DFT results

formula, symmetry, case, method, defect formation energy [eV]
PtSeTe, P3m1, "neutral Se antisite on the Te site, relative to the pure elements, supercell of 27 atoms", GGA-PBEsol, 0.06